DFT results

Task: estimate the PET-OMat-S (machine-learned potential) result for CuCdGaS3 (Cm).
Answer: volume 21.2 Å³/atom

Task: estimate the r2SCAN meta-GGA result for ScTiGe (P4/nmm).
Answer: volume 18.6 Å³/atom

Task: estimate the DFT (PBEsol) result for Ti₂TaSi₄Ge₂ (C2).
Answer: volume 14.5 Å³/atom

Q: What does r2SCAN meta-GGA give for RuCuAl₂ (Fm3̄m)?
A: The volume is 13.1 Å³/atom.

Task: estimate the r2SCAN meta-GGA result for Ca₃RhGa₃Ge₂ (P6̄2m).
Answer: volume 20.0 Å³/atom

Task: estimate the HSE06 hybrid DFT result for BaZrN₂ (P4/nmm).
Answer: volume 18.1 Å³/atom

Q: What does rev-vdW-DF2 give for As₃Se₄ (R3̄m)?
A: The volume is 23.2 Å³/atom.

Task: estimate the PET-OMAD-S (machine-learned potential) result for W₅Al₆ (Cmmm).
Answer: volume 15.0 Å³/atom

Q: What does DFT (PBEsol) give for Ti5Se3S (Cm)?
A: The volume is 17.1 Å³/atom.

Task: estimate the DFT (PBEsol) result for PtAuGa₂ (Pmc2₁).
Answer: volume 16.4 Å³/atom

Q: What does DFT (PBEsol) give for Pu₄SbP₃ (Pm3̄m)?
A: The volume is 23.7 Å³/atom.

Task: estimate the rev-vdW-DF2 result for WV₃Se₈ (Cm).
Answer: volume 19.9 Å³/atom

Task: estimate the DFT (PBEsol) result for Tl₆SePo₂ (C2/m).
Answer: volume 35.2 Å³/atom

Task: estimate the HSE06 hybrid DFT result for Ba3EuH4Cl4 (I4mm).
Answer: volume 22.4 Å³/atom

Task: estimate the DFT (PBEsol) result for CoIn₆ (P4/mmm).
Answer: volume 22.5 Å³/atom

Task: estimate the PET-MAD-S 1.6+D3(BJ) (machine-learned potential) result for Sn₂GeSSe₅ (Cm).
Answer: volume 24.5 Å³/atom